Calculated properties

Crystal, Space group, System, Functional, Theoretical VBM–CBM gap [eV]
HfNb2Si2, P4/mbm, "(101) surface, 10.8 Å film", WC, 0.00